Task: estimate the r²SCAN+rVV10 result for the reaction O-Ta(NMe2)3(OH)* + H2O → O-Ta(NMe2)2(OH)2* + HNMe2 (co-reactant's ligand exchange; following O-H* + Ta(NMe2)5 → O-Ta(NMe2)4* + HNMe2 and then O-Ta(NMe2)4* + H2O → O-Ta(NMe2)3(OH)* + HNMe2; the grafted Ta is bonded to one O of the surface) on (101) surface of α-cristobalite SiO2 with 4.9 Q³ silanols per nm² (1.63 nm² cell) (remark: not checked against measurements).
Answer: E_ads before reaction (negative = bound) -1.10 eV, ΔE from infinitely separated reactants to infinitely separated products -0.59 eV, energy change on going from infinitely separated reactants to surface-bound products, before any desorb -1.68 eV and desorption energy E_des of the gaseous product 1.08 eV

Q: What does r²SCAN+rVV10 give for the etch step (*Ge)(*GeH)2GeF + HCl(g) → (*GeH)2GeClF + *GeH (HCl breaking the Ge-Ge back bond) on Ge(110):H (1 H per top Ge) (1.36 nm² cell) (remark: not checked against measurements)?
A: The E_ads of the reactant (negative if bound) is -0.32 eV and the energy change on forming the product from the separated reactants is -0.24 eV.

Q: What does r²SCAN+rVV10 give for the reaction Si-H* + Al2Me6 → Si-Al2Me5* + CH4 (ligand exchange on a hydrogen-ended surface) on hydrogen-passivated Si(100)-2×1 surface with one H bonded to each dimer Si atom (1.18 nm² cell) (remark: not checked against measurements)?
A: The E_ads before reaction (negative = bound) is -0.49 eV, the ΔE from infinitely separated reactants to infinitely separated products is -0.83 eV, the energy change on going from infinitely separated reactants to surface-bound products, before any desorb is -0.99 eV and the desorption energy E_des of the gaseous product is 0.17 eV.